1. the reaction RuO2* → RuO* + O* on Ru(0001) precovered with 5.9 I per nm², 1.02 nm² cell: harmonic transition-state theory on r2SCAN+rVV10//rev-vdW-DF2 (remark: the same calculation in rev-vdW-DF2 missed its lab check on clean surfaces' barriers; the barrier may be too high, as the path starts above the reactants' lowest state; any barrier to entering the layer is left out) log10 of the reactive sticking probability at 300 °C, assuming no blocking by the layer 0.0
2. the reaction Mo(PF3)6* → Mo(PF3)5* + PF3* on Mo(110): harmonic transition-state theory on RPBE//rev-vdW-DF2 (remark: only an estimate, as no saddle converged; a reactant or product has no intact minimum; further bonds break past the saddle) base-10 logarithm of the reactive sticking coefficient at 300 °C -28.6